Simulation summary

According to GGA-PBEsol, Cs2AlCl5 [I4mm] has a heat of formation of -1.90 eV/atom.
According to PET-OMAD-S (machine-learned potential), In4SbN3 [P-43m] has a heat of formation of 0.27 eV/atom.
According to GGA-PBEsol, Lu2AlGaN4 [C2/m] has a heat of formation of -1.21 eV/atom.
At the SCAN+rVV10 level, MoNi2Al [P4/mmm] shows a heat of formation of -0.35 eV/atom.
According to rVV10, Cd2HgSeTeS [C2] (remark: doubtful: it includes the strain energy of another functional's geometry) has a heat of formation of -0.38 eV/atom.
According to OFR2, RuMoSi4C6 [P3m1] has a heat of formation of 0.09 eV/atom.
According to r²SCAN, MoAu2Cu [P4mm] has a heat of formation of 0.14 eV/atom.
According to MS0, ScHfTi2O4 [P2/m] has a heat of formation of -2.48 eV/atom.
According to GGA-PBEsol, In3BSbAs3 [Amm2] has a heat of formation of 0.06 eV/atom.
According to MACE-MPA-0+D3(BJ) (machine-learned potential), ordered Zr0.5Ti0.5S2Br2 [C2] has a heat of formation of -1.29 eV/atom.
At the HSE level, Cs3F2Cl [P-3m1] shows a heat of formation of -2.48 eV/atom.
At the LDA level, YMn2Ge2 [I4/mmm] shows a heat of formation of -0.48 eV/atom.
According to HSE, TaCu [Pnma] (remark: doubtful: it includes the strain energy of another functional's geometry) has a heat of formation of 0.24 eV/atom.
According to HSE, ZrVGe [I4/mmm] has a heat of formation of -0.80 eV/atom.
According to LAK, CdPdNiIn [F-43m] has a heat of formation of -0.19 eV/atom.
According to RPA@r²SCAN, InAsO4 (indium arsenate) [I4_1/a] has a heat of formation of -1.66 eV/atom. As measured, InAsO4 (phase not stated) has a formation enthalpy of -233.8 kcal/mol (298 K).
According to GGA-PBEsol, BaAu2SiTe3Se [Cm] has a heat of formation of -0.49 eV/atom.
At the r²SCAN+D3(BJ) level, K2SbO3F [I4mm] (remark: doubtful: it includes the strain energy of another functional's geometry) shows a heat of formation of -2.08 eV/atom.
According to PET-OMAD-S (machine-learned potential), WPt2Al [P4/mmm] has a heat of formation of -0.55 eV/atom.
According to r²SCAN, VMoTaO6 [P4_2nm] (remark: not the ground state) has a heat of formation of -2.61 eV/atom.
According to HSE, Ti3Bi [P6_3/mmc] has a heat of formation of -0.11 eV/atom.
At the r²SCAN+SOC level, Y2Sc2Si2N [I4/mmm] shows a heat of formation of -1.25 eV/atom.
At the MACE-MPA-0 (machine-learned potential) level, Ni2GaSi [P63/mmc] shows a heat of formation of -0.35 eV/atom.
According to MACE-MPA-0 (machine-learned potential), Ca2MgSnN [P4/mmm] has a heat of formation of -0.71 eV/atom.